| compound | symmetry | case | functional | remark | result |
|---|---|---|---|---|---|
| elementary step *CH₂N → *HCN + *H on tetragonal-phase MoSi₂(110) with mixed Mo/Si termination | - | - | harmonic transition-state theory on RPBE//rev-vdW-DF2 | - | log10 of the forward rate constant in s⁻¹ (200 °C) 3.0; log10 of the forward rate constant in s⁻¹ (300 °C) 4.8; log10 of the forward rate constant in s⁻¹ (400 °C) 6.0; log10 of the backward rate constant in s⁻¹ (300 °C, per site at unit coverages) 6.4 |
| gas-phase dissociation InH(NEtMe)⁺ → InH + NEtMe⁺ (rearranged) | - | - | ωB97M-V//ωB97X-D3(BJ) | not checked against measurements | dissociation energy at 0 K 0.02 eV |
| α-GeSe | - | Ga atom occupying a Ge lattice site (GaGe), chemical potentials referenced to the elemental phases | rev-vdW-DF2 with HSE06 band edges | not checked against measurements | formation energy with Fermi level in mid gap -0.06 eV; most stable charge with Fermi level in mid gap -1 e |
| Si(110) with adsorbed H covering the rest of the surface | - | band of the rock of SiH3 bonded to Ge (4 modes per cell) at the reacting site after the step Si2H6(g) → SiH3* + SiH3* (at two bonded surface atoms (bare Ge and bare Ge)), supercell cross-section 1.3 nm² | DFT (PBEsol) | the product may have lower forms | harmonic wavenumber (intensity-weighted mean) 476 cm-1 |
| a-HfO₂ slab with 6.7 surface OH per nm² | - | reaction O-H* + Ru(tmm)(CO)3 → O-Ru(CO)3(tmm·H)* (Ru(tmm)(CO)3 = tricarbonyl(trimethylenemethane)ruthenium) at a full inhibitor layer of ethanol (bound by EtOH + OH* → C2H5O* + H2O; 5.9 per nm²), less one molecule per cell,, cell footprint 1.19 nm², gas pressure set to 10 Pa | transition-state theory on ωB97M-V//r2SCAN+rVV10 | not checked against measurements; from a constrained structure, not a true saddle; one patch of a glass that a learned potential made; with estimated vibrations | log10 of the rate constant of the reaction from the adsorbed state in s⁻¹ (250 °C) -12.2 |
| Ga–O bond cleavage in Ga(OH)₂(H₂O)-OGa(OH)₂(H₂O) (a cluster model of Ga₂O₃) by Cl⁻ in aqueous solution | - | with 3 extra explicit water molecules and 1 M etchant, route where the new group first attaches to the metal | ωB97M-V/C-PCM//B3LYP-D4 | this method missed its lab check; the metal has fewer neighbors than in many solids, so may react far more easily than its film; the metal may hold too few waters; ωB97M-V's barriers on metals are below measured ones; forms with a further bridge, which can be much lower, were left out | Gibbs energy barrier at 25 °C (largest rise from the reactants or any minimum reached first) 19.2 kJ/mol; log10 of the Eyring rate per bond in s⁻¹ (25 °C, 1 mol/L of etchant) 9.4 |
| Ru–hfac bond cleavage on Ru(0001) (Ru(hfac)(CO)₂* → Ru(CO)₂* + hfac*) | - | hfac: hexafluoroacetylacetonate | RPBE//rev-vdW-DF2 | the saddle has no imaginary mode on a rigid slab; the barrier may be too low, as DFT didn't follow the whole path | activation barrier from the adsorbed reactant 0.54 eV |
| beta-Si₃N₄ | - | Cr atom occupying a Si lattice site (CrSi), spin state with total moment 1 μB for defect charge +1 and 2 μB for defect charge 0 | DD-r2SCAN | such values missed their lab check | relaxation energy (charge +1, from the geometry of charge 0) 0.63 eV; Huang Rhys factor (charge +1, from the geometry of charge 0) 7.1; effective phonon energy (charge +1, along the +1/0 configuration coordinate) 77 meV; relaxation energy (charge 0, from the geometry of charge +1) 0.71 eV; Huang Rhys factor (charge 0, from the geometry of charge +1) 7.9; effective phonon energy (charge 0, along the +1/0 configuration coordinate) 81 meV |
| LuNiSi2 | Cmcm | r2SCAN structure, axes a < c < b | hybrid DFT (HSE06) | - | ballistic conductance per area (across the (111) plane) 0.549 ×10¹⁵ S/m² |
| (Mg, Ti)-codoped AlN in the rocksalt structure (8.33% and 8.33% of cation sites, respectively) | - | unstressed, disorder represented by a single Al₄₀Mg₄Ti₄N₄₈ quasirandom cell | r2SCAN+rVV10 | not checked against measurements | lattice constant a 4.077 Å |
| Ti(0001) under 1.5% of biaxial tension | - | - | RPBE | - | work function 3.9 eV |
| carbon at the coincidence-lattice interface between the (110) face of Mo and the (0001) face of Ti | - | area per solute 1.05 nm², surface cell ratio 15:14, relative rotation 0.4°, residual Ti strain 1.4% / -0.6% | DFT (PBEsol) | the same calculation in r2SCAN missed its lab check; an idealized interface, with no sites tried inside the Ti; the partner has distorted | Rice-Wang change in the work of separation per solute atom (negative if embrittling) (solute on the Mo fracture surface) 1.20 eV |
| pristine (111) facet of Au | - | ordered monolayer of the alkyne C20H38 (R-C≡CH → RCC* + ½ H2, R = octadecyl), 2-molecule cell, 3.92 molecules/nm² | r2SCAN+rVV10 on rev-vdW-DF2 geometries | not checked against measurements; without the herringbone reconstruction | reaction energy per molecule (from the uncoated surface and the gas, negative if favourable) -1.39 eV; work function of the uncoated surface 5.30 eV |
| gaseous ZrFCl⁻ | - | anion of: chlorofluorozirconium | ωB97M-V//ωB97X-D3(BJ) | a ground state's spin is unsure | ground-state spin multiplicity 2 |
| asymmetric 83° grain boundary (0 1 -3)/(-5 6 7) in D022 Al3Ti | - | - | DFT (r2SCAN) | not checked against measurements | grain boundary energy 1.38 J/m² |
| SH/α-cristobalite SiO₂(101), single-silanol density 4.9 nm⁻² | - | adsorbed without dissociation, 0.61/nm² | r2SCAN+rVV10 | - | deformation energy of the surface 0.11 eV; deformation energy of the adsorbate 0.00 eV; interaction energy of the deformed adsorbate and surface -0.52 eV; nonlocal dispersion term of the adsorption energy -0.09 eV; zero-point energy change on adsorption 0.06 eV; highest harmonic wavenumber of the adsorbate 2599 cm-1 |
| pristine TiN(100) | - | reaction Mo(cht)(CO)3 → Mo(cht)(CO)2* + CO* (Mo(cht)(CO)3 = tricarbonyl(cycloheptatriene)molybdenum) at a full inhibitor layer of butylphosphonic acid (bound by BuPO3H2 → PC4H10O3* + ½ H2; 5.6 per nm²), simulation cell cross-section 1.78 nm² | r2SCAN+rVV10 | not checked against measurements; a surface atom is drawn up, over an unknown barrier; from a constrained structure, not a true saddle; its electronic state is in doubt | transition-state energy (relative to the separated reactants) 8.44 eV; activation barrier (from the adsorbed state) 8.87 eV; shift of the transition-state energy by the inhibitor (inhibited less uninhibited surface, each at its best site) 9.50 eV |
| monoclinic (P21/c) ZrO2 with Y on 6.25% of the cation sites and Nb on 6.25% of the cation sites | - | clamped to the polar phase's (001) plane at -2% biaxial strain, in its own lowest orientation, one quasi-random Zr28Y2Nb2O64 cell | DFT (LDA) | not checked against measurements | mean static permittivity (at fixed strain) 19.1; static permittivity normal to the film (at fixed strain, with its long axis along the film's normal and its twofold axis in the film's plane) 16.0; mean optical permittivity 5.39; lowest principal static permittivity (at fixed strain) 15.8; middle principal static permittivity (at fixed strain) 20.2; highest principal static permittivity (at fixed strain) 21.4 |
| clean (111) surface of copper | - | reaction CH3O3S* + H2O → MeSO3H + OH* at a full inhibitor layer of methanesulfonic acid (bound by MeSO3H → CH3SO3* + ½ H2; 5.4 per nm²), cell footprint 1.48 nm², gas pressure set to 10 Pa | transition-state theory on rev-vdW-DF2//r2SCAN+rVV10 | r2SCAN+rVV10 missed its lab check on layers' densities and losses; includes a rearrangement of the surface; other bonds change too | Arrhenius activation energy of the reaction from the adsorbed state (250 °C) 0.51 eV; log10 of the rate constant of the reaction from the adsorbed state in s⁻¹ (250 °C) 8.2 |
| clean (001)-oriented C54 TiSi₂ surface | - | F atom (bonded to Ti of the surface; one of 2 alike) of reacted NF3 (split into N (on Si and Ti), F (on Si) and 2 × F (on Ti)), adsorbed at an areal density of 0.64/nm² | RPBE ΔSCF on r2SCAN+rVV10 geometries | its lab check passed, but had no case like this; the thin slab distorts; the surface is metastable, as it has a lower form; other products may be lower | core-level F 1s binding energy (from the Fermi level, calibrated to one measured line) 683.65 eV |
| water-solvated [Cu(NH₃)(OH)] complex | - | S = 0 state in a linear coordination environment | B3LYP-D4/C-PCM with no outer waters | - | O-H bond length of the most positive H 0.969 Å; zero-point energy 131.5 kJ/mol; coordination number of Cu 2 |
| ferroelectric LiNbO₃ | R3c, no. 161 | Ga atom occupying a Nb lattice site (GaNb) | r2SCAN with HSE06 band edges | the host's gap is unsure; the carriers probably lie mostly on the host's atoms | transition level above valence band (+3/+2) 1.21 eV; transition level below conduction band (+3/+2) 3.83 eV; transition level above valence band (+2/-2) 1.51 eV; transition level below conduction band (+2/-2) 3.52 eV |
| gas-phase dissociative ionization e⁻ + WMe4 → WMe3 + CH3⁺ + 2 e⁻ | - | - | ωB97M-V//ωB97X-D3(BJ) | not checked against measurements | thermochemical threshold energy at 0 K 12.74 eV |
| one H2 molecule on free-standing graphene with a single C vacancy | - | - | rev-vdW-DF2 on r2SCAN+rVV10 geometries | r2SCAN+rVV10 missed its lab check on the few such cases measured; one such state, which may not be the lowest | energy relative to the free gas (dissociated and chemisorbed) -2.92 eV |
| clean 2×1 Si(001) with all top-layer sites occupied by germanium | - | reaction C (adatom) + Ge (top layer) → C (top layer) + Ge (adatom) (an adatom's exchange into the top layer), periodic surface cell, 2.36 nm² | transition-state theory on RPBE//r2SCAN+rVV10 | not checked against measurements | log10 of the rate constant of crossing the barrier in s⁻¹ (400 °C) 6.5; log10 of the rate constant of crossing the barrier in s⁻¹ (600 °C) 7.9; log10 of the rate constant of crossing the barrier in s⁻¹ (800 °C) 8.8; log10 of the rate constant of crossing the barrier in s⁻¹ (1000 °C) 9.4 |
| amorphous In-Ga-Zn-O (In:Ga:Zn = 1:1:4) | - | Zn atom (bonded to 4 O; 3.97 Å from the defect) at an O vacancy (charge 0; the missing O was bonded to 1 In, 1 Ga and 2 Zn; nearest metals Ga at 1.6 Å, Zn at 1.7 Å, In at 2.4 Å, Zn at 2.6 Å and Zn at 3.3 Å) | DFT (r2SCAN) | such values missed their lab check; a learned potential made the glass | quadrupole coupling C_Q of ⁶⁷Zn -14.9 MHz; field-gradient asymmetry η 0.74 |
| Sc + Tl system (two neutral atoms in free space) | - | lowest of the calculated electronic states | scalar-relativistic r2SCAN | - | highest occupied orbital energy (2.2 Å apart) -3.82 eV; highest occupied orbital energy (2.4 Å apart) -3.86 eV; highest occupied orbital energy (2.6 Å apart) -3.88 eV |
| amorphous In-Ga-Zn oxide (In:Ga:Zn = 10:1:1) | - | O atom (bonded to 2 In and 1 Zn; 3.00 Å from the defect) at interstitial H (charge -1; as a hydroxyl; nearest metals Zn at 2.3 Å, Ga at 2.4 Å, In at 2.6 Å, In at 2.6 Å and In at 2.9 Å) | DFT (r2SCAN) | such values missed their lab check; a learned potential made the glass; it may ionize in a larger cell; metals trap two of the electrons, and in HSE06 such forms are almost never as stable as charge +1; includes a lasting rearrangement of the glass | quadrupole coupling C_Q of ¹⁷O 4.95 MHz; field-gradient asymmetry η 0.22 |
| bare Pt(111) | - | reaction SiMe2(NMe2)2 → SiMe2(NMe2)* + NMe2* (SiMe2(NMe2)2 = bis(dimethylamino)dimethylsilane), 1.07 nm² cell | optB88-vdW//r2SCAN+rVV10 | not checked against measurements; its electronic state is in doubt | reaction energy (from the separated reactants to the adsorbed products, with the surface annealed) -2.11 eV |
| gas-phase reaction Sb(OMe)3 + NH3 → Sb(NH2)(OMe)2 + MeOH | - | - | CCSD(T)//PBE0-D3(BJ) | not checked against measurements; the barrier from the reactants' complex may be much higher | activation enthalpy at 298 K (one step, from separated reactants) 54.6 kJ/mol |
| gadolinium-doped wurtzite GaN (8.33% of cation sites) | - | (0001)-oriented film at -3% biaxial strain, single Ga₄₄Gd₄N₄₈ special quasirandom structure, monodomain | r2SCAN+rVV10 | this method missed its lab check | piezoelectric constant d33,f of a clamped film (along its normal) 1.33 pm/V |
| Rb₂Au₃ | Immm, no. 71 | r²SCAN geometry, a < b < c setting | r2SCAN + Boltzmann transport with a constant mean free path | this method missed its lab check; so anisotropic that a polycrystal's value can lie far from the mean | ordinary weak-field Hall coefficient at 295 K (negative if electron-like) (field along a) -6.62 ×10⁻¹⁰ m³/C; ordinary weak-field Hall coefficient at 295 K (negative if electron-like) (field along b) -7.14 ×10⁻¹⁰ m³/C; ordinary weak-field Hall coefficient at 295 K (negative if electron-like) (field along c) 1.20 ×10⁻¹⁰ m³/C; ordinary weak-field Hall coefficient at 295 K (negative if electron-like) (averaged over directions) -4.19 ×10⁻¹⁰ m³/C |